Simulation summary

single Re atom on freestanding 1T-SnS<sub>2</sub> monolayer with one S vacancy in the top S layer (as adsorbed, incident from above, supercell with 47 atoms in the sheet) was studied in HSE06+rVV10 on r2SCAN+rVV10 geometries, where its top filled electronic level, measured from the vacuum level on the side where the atom sits equals -6.43 eV and its lowest unoccupied eigenvalue aligned to the electrostatic vacuum potential on the atom's side equals -5.23 eV.

Within HSE06+rVV10 on r2SCAN+rVV10 geometries, individual Pb atom on a free-standing 1H-MoS<sub>2</sub> monolayer in which O occupies one S site of the upper S plane (as adsorbed, incident from above, supercell with 81 atoms in the sheet) is found to have a top filled electronic level, measured from the vacuum level on the side where the atom sits of -4.44 eV and a lowest unoccupied eigenvalue aligned to the electrostatic vacuum potential on the atom's side of -4.11 eV.

Within HSE06+rVV10 on r2SCAN+rVV10 geometries, one Sr atom on suspended single-layer 1H-MoTe<sub>2</sub> with two vertically aligned Te vacancies, one per face (initial adsorption site, periodic layer of 61 atoms per supercell) is found to have a top filled electronic level, measured from the vacuum level on the side where the atom sits of -4.54 eV and a lowest unoccupied eigenvalue aligned to the electrostatic vacuum potential on the atom's side of -3.34 eV.